Simulation summary

compound, space group, functional, remark, formation energy per atom [eV/atom]
cubic YFeNi₄C₈, F4̄3m, PBE+rVV10L, doubtful: it includes the strain energy of another functional's geometry, 0.8
Al3PAs2, Imm2, LAK, doubtful: it includes the strain energy of another functional's geometry, -0.6